Computed values

Q: What does PBEsol give for FeNi₆Ge (P4/mmm) (+0.8% strain applied along the [001] axis)?
A: The lattice constant a is 3.504 Å, the lattice constant c is 7.055 Å, the density is 9.216 g/cm³, the mean distance to the nearest neighbour is 2.467 Å, the shortest distance from Ge to its first shell of neighbours is 2.478 Å and the longest distance from Ge to its first shell of neighbours is 2.508 Å.

Task: estimate the r2SCAN result for Zr₃IrCoNiAl₃ (P6̄).
Answer: lattice constant a 7.005 Å, lattice constant c 3.432 Å, density 7.565 g/cm³, mean distance to the nearest neighbour 2.568 Å, shortest distance from Zr to its first shell of neighbours 2.671 Å and longest distance from Zr to its first shell of neighbours 3.069 Å